| Compound | Symmetry | Functional | Result |
|---|---|---|---|
| Ba3Mo2N2O6 | R-3m | DFT-r2SCAN | electron occupation of the 5p subshell per barium atom 5.9; Ba 5p-band center vs. VBM (occupied states) -11.06 eV; electron occupation of the 4d subshell per molybdenum atom 3.7; Mo 4d-band center vs. VBM (occupied states) -3.73 eV; electron occupation of the 2p subshell per oxygen atom 5.0; O 2p-band center vs. VBM (occupied states) -2.72 eV |
| C2ZnZr4 | Cmcm | DFT-r2SCAN | electric field gradient Vzz at Zn -2.66 ×10²¹ V/m²; Zn-site field-gradient asymmetry parameter 0.60; Zn quadrupolar coupling magnitude 7.84 MHz; highest zero-field quadrupole resonance frequency of the Zn nuclei 2.22 MHz; electric field gradient Vzz at C 0.31 ×10²¹ V/m²; C-site field-gradient asymmetry parameter 0.68 |
| AuPt3Zn6 | P21/m | DFT-r2SCAN | mean Bader effective charge QB of Pt -0.83 e; mean Bader effective charge QB of Au -0.63 e; mean Bader effective charge QB of Zn 0.52 e |
| Al4O7V | Cmcm | r²SCAN+U | d ln μ/d ln V of the magnetic moment μ 0.04; incompressibility K 126 GPa |
| Si4Tb2Ti3 | P41212 | DFT-r2SCAN | intensity reflection coefficient at 450 nm 44 %; intensity reflection coefficient at 550 nm 47 %; intensity reflection coefficient at 633 nm 47 %; intensity reflection coefficient at 650 nm 47 % |
| Co3Ge4MnY2 | P-4m2 | DFT-r2SCAN | Y 4d partial density of states at the Fermi level per eV per Y atom 0.47; Mn 3d partial density of states at the Fermi level per eV per Mn atom 0.36; Co 3d partial density of states at the Fermi level per eV per Co atom 0.87; Ge 4s partial density of states at the Fermi level per eV per Ge atom 0.024; Ge 4p partial density of states at the Fermi level per eV per Ge atom 0.25 |
| Rb3Mg2HgCl9 | P-3m1 | r²SCAN+rVV10 | electron DOS mass mde 0.41 m_0; effective conduction band density of states (300 K) 6.5e+18 cm⁻³; gap to the next-higher conduction band 3.42 eV; hole mass 2.8 m_0; effective hole mass for density of states calculations 10 m_0; VB effective density of states at 300 K 8.2e+20 cm⁻³ |
| B2MgO6Pb | R-3 | DFT-r2SCAN | energy separation between the two highest valence bands 0.01 eV |
| BiErI6 | C2 | r²SCAN+rVV10 | formation energy from the elements -1.05 eV per atom |
| Sr2MnNbO6 | I4/mmm | r²SCAN+U | linear pressure coefficient of Eg -16.7 meV/GPa; calculated bandgap volume deformation potential αV 2.65 eV; calculated V(∂Eg^dir/∂V) 2.19 eV; d ln μ/d ln V of the magnetic moment μ 0.22; incompressibility K 159 GPa |
| RuScY2 | Imm2 | DFT-r2SCAN | density of electronic states at εF 0.86 per eV per atom |
| ordered Cs0.5Li0.5AgCl2 | I-42m | DFT-HSE06 | calculated Eg (direct) 3.77 eV; calculated band gap with SOC 3.18 eV |
| Cu2GeTe3 | Cc | r²SCAN+rVV10 | Cu 3d partial density of states at the Fermi level per eV per Cu atom 0.042; Ge 4s partial density of states at the Fermi level per eV per Ge atom 0.032; Ge 4p partial density of states at the Fermi level per eV per Ge atom 0.012; Te 5s partial density of states at the Fermi level per eV per Te atom 0.003; Te 5p partial density of states at the Fermi level per eV per Te atom 0.083 |
| Hf2InSb3 | P-4m2 | DFT-r2SCAN | unscreened intraband plasma energy 3.83 eV; smallest principal value of unscreened ħω_p 2.22 eV; ħω of the lowest plasmon 15.00 eV; absorptance averaged over the solar spectrum in the opaque limit 50 %; luminous transmittance of a 10 nm thick film 28 %; hyperbolic window width 0.00 eV |
| FePd2Se6 | C2/m | r²SCAN+rVV10 | net spin moment 0.00 μB per atom |
| Ba5GaPd2 | I4/mcm | DFT-r2SCAN | avg. Bader vol. (Ba) 34.2 Å3; avg. Bader vol. (Pd) 35.6 Å3; avg. Bader vol. (Ga) 53.1 Å3 |
| Mg2Pd9Zn | P4/mmm | DFT-r2SCAN | formation energy from the elements -0.41 eV per atom |
| CsNaS | P4/nmm | r²SCAN+rVV10 | avg. Bader vol. (Cs) 38.3 Å3; avg. Bader vol. (Na) 9.6 Å3; avg. Bader vol. (S) 40.6 Å3 |
| Mn3RuTi4 | Pmmm | DFT-r2SCAN | optical absorption per unit volume of a small spherical particle in water between 400 and 700 nm 11 μm²/μm³; optical absorption per unit volume of a small spherical particle in water between 700 and 1350 nm 5.4 μm²/μm³ |
| K2CuMnS4 | Fddd | DFT-r2SCAN | VBM offset between the two spin channels 0.18 eV; conduction band edge splitting ΔEc between spin channels 1.00 eV |
| H6O6Rb3Sc | R-3c | r²SCAN shifted to the HSE06 gap | long-wavelength limit of the optical refractive index n∞ 1.57; high-frequency dielectric constant ε∞ 2.48; real part of the complex refractive index at 589 nm 1.59; optical anisotropy Δn in the long-wavelength limit 0.031; double refraction for 589 nm light 0.031; Abbe value 52 |
| As3CZr5 | P63/mcm | DFT-r2SCAN | intensity reflection coefficient at 450 nm 50 %; intensity reflection coefficient at 550 nm 52 %; intensity reflection coefficient at 633 nm 55 %; intensity reflection coefficient at 650 nm 56 % |
| LiRb2Sb2Ti | Ibam | r²SCAN+rVV10 | formation energy from the elements -0.67 eV per atom |
| CdCl6InTm | P-31c | r²SCAN+rVV10 | in-plane (ab) electron effective mass 0.59 m_0; c-axis electron effective mass 1.2 m_0 |